Task: estimate the PBEsol result for randomly distributed N vacancies in trigonal Ta2N (ditantalum nitride) (space group P-3m1) (concentration 18% on the nitrogen sublattice, 6.1 per 100 sites overall) (remark: a cell changed shape, which a film might not allow).
Answer: density of states at the Fermi level 0.48 states/(eV atom)

Q: What does HSE06 on r2SCAN geometries give for an In atom (bonded to 6 O at 2.12 to 2.30 Å) in amorphous In-Ga-Zn oxide (In:Ga:Zn = 10:1:1) (defect-free, quenched sample 3) (remark: such values missed their lab check, which had only other elements; a learned potential made the glass)?
A: The quadrupole coupling C_Q of ¹¹⁵In is -149 MHz.